Calculated properties

crystal; symmetry; method; per-atom electron population of the occupied Pb(6s) states; centre of gravity of the occupied Pb 6s states with respect to the Fermi energy [eV]; per-atom electron population of the occupied Pb(6p) states; per-atom electron population of the occupied Yb(5d) states; per-atom electron population of the occupied Yb(4f) states; centre of gravity of the occupied Yb 4f states with respect to the Fermi energy [eV]
Cu1 Pb1 Se3 Yb1; Pnma; r²SCAN; 1.9; -7.52; 1.4; 2.0; 13.4; -1.20